a-Al$_2$O$_3$ slab with 7.2 surface OH per nm², bis(tert-butylimido)bis(dimethylamido)molybdenum adsorbed on a full inhibitor layer of acetic acid (bound by AcOH + OH* → C2H3O2* + H2O; 5.4 per nm²), 1.11 nm² cell
functional: ωB97M-V//r2SCAN+rVV10
remark: not checked against measurements; crowded by its periodic images; one patch of a glass that a learned potential made; the reference layer relaxed to a lower form; the slab has a lower form
molecular E$_{ads}$, negative for exothermic adsorption: -0.96 eV

amorphous HfO2 with 6.7 OH per nm², reaction MoO2Cl2 → MoO2Cl* + Cl* at a full inhibitor layer of 3-hexyne (bound by hexyne + H* → C6H11*; 2.5 per nm²), less one molecule per cell,, 1.19 nm² cell, gas at 10 Pa
functional: transition-state theory on rev-vdW-DF2//r2SCAN+rVV10
remark: not checked against measurements; from a constrained structure, not a true saddle; in the adsorbed product the ligand only bridges to the surface; no saddle was found; one patch of a glass that a learned potential made; the product can fall back, so it assumes a further step that takes 1 s; with estimated vibrations
log10 of net reaction events per site per second at 250 °C, disregarding competing reactions: -1.6
log10 of net reaction events per site per second at 400 °C, disregarding competing reactions: -4.3
log10 of net reaction events per site per second at 550 °C, disregarding competing reactions: -6.0

bare TiN(100), reaction RuCpEt(CO)2 → Ru(C5H5)Et(CO)* + CO* (RuCpEt(CO)2 = dicarbonyl(cyclopentadienyl)(ethyl)ruthenium), 1.16 nm² cell
functional: r2SCAN+rVV10
remark: not checked against measurements
reaction energy before product desorption, relative to the separated reactants, with the surface annealed: -1.26 eV

Ru(0001) surface covered by disordered RuO$_2$ with 3.8 OH/nm² (Ru native-oxide model), reaction RuCpEt(CO)2 → RuC7H5O2* + C2H5* (RuCpEt(CO)2 = dicarbonyl(cyclopentadienyl)(ethyl)ruthenium), 1.57 nm² cell
functional: RPBE//r2SCAN+rVV10
remark: r2SCAN+rVV10 missed its lab check on barriers; its electronic state is in doubt; one patch of a glass that a learned potential made
activation energy from the adsorbed state: 0.99 eV
ΔE‡ relative to the separated reactants: 1.48 eV

Si0.5Ge0.5(100)-(2×1), with one H on each dimer atom, reaction Ge-H* + B2H6 → Ge-B2H5* + H2, 1.22 nm² cell, gas at 10 Pa
functional: transition-state theory on rev-vdW-DF2//r2SCAN+rVV10
remark: not checked against measurements; one random arrangement of the alloy; other bonds change too
log10 of the first-order rate constant for desorption of the gaseous product in s⁻¹ at 250 °C: 12.1

W(110) with a (2×1) overlayer of 0.5 ML O in threefold hollow sites, reaction MoOCl4 → MoOCl3* + Cl*, 1.13 nm² cell, gas at 10 Pa
functional: transition-state theory on rev-vdW-DF2//r2SCAN+rVV10
remark: this method missed its lab check on sticking probabilities; a structure isn't fully relaxed; includes a rearrangement of the surface; with estimated vibrations
activation energy for reaction out of the adsorbed state from the Arrhenius equation at 250 °C: 0.07 eV
log10 of the first-order rate constant for reaction of the adsorbed species, in s⁻¹, at 250 °C: 12.3

bare Cu(111) slab, reaction [C6H6N]* + HfCp(OMe)3 → OMe* + [C6H6N]Hf(C5H5)(OMe)2 (HfCp(OMe)3 = (cyclopentadienyl)trimethoxohafnium) at a full inhibitor layer of aniline (bound by aniline → C6H6N* + ½ H2; 5.4 per nm²), 1.48 nm² cell, gas at 10 Pa
functional: transition-state theory on optB88-vdW//r2SCAN+rVV10
remark: not checked against measurements; a surface atom is drawn up, over an unknown barrier; no saddle was found; the products lie above the transition state; with estimated vibrations
log10 of the reaction probability at 250 °C: -16.7

bare Ru(0001) slab, reaction RuO4 → RuO3* + O* at a full inhibitor layer of 1-hexyne (bound by BuCCH → C6H9* + ½ H2; 6.3 per nm²), 1.57 nm² cell, gas at 10 Pa
functional: transition-state theory on r2SCAN+rVV10
remark: not checked against measurements; a higher saddle may lie on the way; from a constrained structure, not a true saddle; other bonds change too; the adsorbed precursor is ionized, so this holds only at about one per cell; the top may be a constrained point on the way into the layer; the top of the way in, as none of the reaction's own was located; with estimated vibrations
log10 of net reaction events per site per second at 150 °C, disregarding competing reactions: -23.5
log10 of net reaction events per site per second at 250 °C, disregarding competing reactions: -18.9
log10 of net reaction events per site per second at 350 °C, disregarding competing reactions: -15.7

bare Mo(110) slab, reaction [C5H4N]* + MoF6 → F* + [C5H4N]MoF5* at a full inhibitor layer of pyridine (bound by pyridine → C5H4N* + ½ H2; 4.6 per nm²), 1.54 nm² cell, gas at 10 Pa
functional: transition-state theory on optB88-vdW//r2SCAN+rVV10
remark: not checked against measurements; each molecule is taken to wait as the bound ion; from a constrained structure, not a true saddle; the adsorbed precursor is ionized, so this holds only at about one per cell; with estimated vibrations
log10 of the first-order rate constant for reaction of the adsorbed species, in s⁻¹, at 400 °C: -3.4

(0001)-oriented hexagonal La$_2$O$_3$ with a hydroxyl-terminated surface carrying 10.0 OH sites per nm², reaction O-H* + HfCl4 → O-HfCl3* + HCl, 1.20 nm² cell, gas at 10 Pa
functional: transition-state theory on HSE06-D3(BJ)//r2SCAN+rVV10
remark: not checked against measurements; other bonds change too; the slab has a lower form; the surface has many forms, and lower ones may exist
log10 of the first-order rate constant for desorption of the gaseous product in s⁻¹ at 250 °C: 10.5

methylated amorphous SiO$_2$ with 2.8 Si-CH$_3$/nm² and 1.4 OH/nm² (model of SiOCH), reaction O-[C3H9Si]* + Cu(hfac)2 → O-Cu(hfac)* + [C3H9Si]hfac (Cu(hfac)2 = bis(hexafluoroacetylacetonato)copper) at a full inhibitor layer of (dimethylamino)trimethylsilane (bound by SiMe3(NMe2) + H* → SiC3H9* + C2H7N; 0.7 per nm²), 1.45 nm² cell
functional: HSE06-D3(BJ)//r2SCAN+rVV10
remark: not checked against measurements; an unconfirmed saddle; crowded by its periodic images; one patch of a glass that a learned potential made; the slab may have a lower form
activation energy from the adsorbed state: 2.11 eV

amorphous WO3 with 4.1 OH per nm² (a model of tungsten's native oxide), carrying the product of O-H* + Ru(dmpd)2 → O-Ru(dmpd)* + Hdmpd, reaction Ru(dmpd)* + H2 → RuH* + Hdmpd, 1.46 nm² cell, gas at 10 Pa
functional: transition-state theory on optB88-vdW//r2SCAN+rVV10
remark: not checked against measurements; one patch of a glass that a learned potential made; the precursor's own reaction is doubtful
activation energy for reaction out of the adsorbed state from the Arrhenius equation at 250 °C: 0.34 eV
log10 of the first-order rate constant for reaction of the adsorbed species, in s⁻¹, at 250 °C: 9.5
log10 of the backward rate constant (s⁻¹) at 250 °C: 11.8
log10 of the site-normalised forward rate (s⁻¹) at 250 °C, reverse step neglected: 2.0